{"formula": "Dy₄GeTe₃", "sg": "Cmmm, no. 65", "xc": "r2SCAN+rVV10", "remark": "4f moments left out", "net spin moment [μB/atom]": 0.00}
{"formula": "(112̄0) WC-type molybdenum monocarbide surface", "xc": "DFT (r2SCAN)", "work function [eV]": 4.22, "measured": "MoC (phase not stated): work function 3.8 eV"}
{"formula": "Ca₂PI", "sg": "R3̄m, no. 166", "xc": "hybrid DFT (HSE06)", "computed minimum vertical gap between the valence and conduction bands [eV]": 2.68, "computed band gap with SOC [eV]": 2.31}
{"formula": "Ba₃(UO₂)₂(As₂O₇)(AsO₄)₂", "sg": "C2/c, no. 15", "xc": "hybrid DFT (HSE06)", "computed VBM–CBM gap [eV]": 4.54}
{"formula": "Sn₂Te₃", "sg": "R3̄m, no. 166", "xc": "r2SCAN+rVV10", "formation energy [eV per atom]": -0.23}
{"formula": "Cu₂CdGeTe₂Se₂", "sg": "C2, no. 5", "xc": "DFT (r2SCAN)", "average volume per atom [Å3/atom]": 25.8}
{"formula": "osmium(IV) sulfide", "sg": "Pnnm, no. 58", "case": "interstitial hydrogen atom", "xc": "the study of a defect (r2SCAN, against HSE06's band edges)", "defect formation enthalpy at mid-gap E_F under the growth conditions most favourable to the defect [eV]": 1.48}
{"formula": "Ni₃CuGa", "sg": "Pnma, no. 62", "xc": "DFT (r2SCAN)", "remark": "the magnetic order is undecided", "net spin moment [μB/atom]": 0.07}